Calculated properties

* wolframite-type magnesium molybdate (P2/c, #13), (110) slab, 3.6 Å film: HSE surface formation energy 0.47 J m-2
* Pt3 Te8 Ti1 (P-3m1, #164): rev-vdW-DF2 electronic DOS in a window of about ±0.4 eV centered on the Fermi energy 0.548 states/eV per atom
* S1 Se2 (P21, #4), As replacing Se (site 2 of 2), 1 in 24: evGW0@r²SCAN (remark: doubtful) computed largest E_g near the Fermi energy 1.325 eV
* ordered Ga0.5Al0.5As0.5Sb0.5 (Cm, #8), (010) slab, 13.3 Å film: DFT-LDA electronic DOS in a window of about ±0.2 eV centered on the Fermi energy 0.357 states/eV per atom
* CdZn3O4 (R-3m), neutral Zn vacancy (site 1 of 2), 32-atom cell, from the pure elements: r²SCAN E_f 4.91 eV
* Co1 Ir1 Ta4 (P4/mcc, #124): DFT-LDA (remark: doubtful: it includes the strain energy of another functional's geometry) formation energy per atom -0.31 eV atom⁻¹
* F2 O6 P2 Ti1 (P-3, #147): HSEsol (remark: doubtful) average electron effective mass 1.79 m0
* Hf1 Pt1 Si1 (Pnma, #62), Ag replacing Hf, 1 in 8: r²SCAN+D3(BJ) substitution energy E_sub 3.34 eV
* Al2 Co2 Ir1 Rh1 Ti2 (P-4m2, #115), Hf replacing Ti, 1 in 8: r²SCAN+rVV10 (remark: doubtful: it includes the strain energy of another functional's geometry) substitution energy E_sub 0.24 eV
* tetragonal BiOBr (P4/nmm), sheet, 3 layers: mTASK E_vac − E_CBM 3.91 eV
* Pb8S5Se3 (P-1), neutral S vacancy (site 1 of 3), 32-atom cell: r²SCAN average nearest-neighbor outward relaxation at the defect site -0.050 angstrom, max. displacement of host atoms 0.063 angstrom
* K2CaCdSb2 (P-4m2), In substituting for Cd, 1 in 4: r²SCAN+D4 substitution energy E_sub 0.59 eV